Within DFT (r2SCAN), Cs1 I3 In1 (R-3, no. 148) (remark: without LO-TO splitting) is found to have a highest Γ-point phonon frequency of 111 cm-1.

Within DFT (r2SCAN), MoSiC2 (P-4m2) (at 2.5 GPa) (remark: without LO-TO splitting) is found to have a highest Γ-point phonon frequency of 715 cm-1.